{"formula": "monoclinic ordered MoS₀.₅SeTe₀.₅", "sg": "Cm", "case": "uniaxially strained by +2.4% along [001], zero transverse strain", "xc": "PBE+D3(BJ)", "calculated band gap Eg [eV]": 0.4}
{"formula": "tetragonal GeGa₂Te₄", "sg": "I4̄m2", "xc": "WC", "calculated band gap Eg [eV]": 0.0}
{"formula": "InGa2AlO6", "sg": "R3", "case": "+1.5% biaxial strain in the (0001) plane", "xc": "HSE06@PBE", "calculated band gap Eg [eV]": 3.8}
{"formula": "trigonal Ti₃Nb₃Al₂C₄", "sg": "P3̄m1", "case": "under biaxial strain of +2% in the (0001) plane, other dimensions fixed", "xc": "r²SCAN", "calculated band gap Eg [eV]": 0.0}
{"formula": "Ga3AsSb2", "sg": "I-4m2", "xc": "r²SCAN+rVV10", "calculated band gap Eg [eV]": 0.3}
{"formula": "cubic nickel diselenide", "sg": "Pa3̄", "case": "+1.5% isotropic strain within the (111) plane", "xc": "LDA", "calculated band gap Eg [eV]": 0.0}
{"formula": "TaNb", "sg": "Pm-3m", "case": "at 4 GPa", "xc": "WC", "calculated band gap Eg [eV]": 0.0}
{"formula": "monoclinic ordered CdIn₀.₅Al₁.₅O₄", "sg": "Cm", "xc": "AM05", "calculated band gap Eg [eV]": 1.2}